Calculated properties

CoAgCu (space group C2/m), neutral vacant Co site, 36-site supercell | PBEsol | average outward relaxation of the first-neighbor shell around the defect -0.026 Å | largest atomic shift in the host crystal 0.261 Å
FePd2Se2 (space group Ibam) | PBEsol | net magnetization 0.04 μB/atom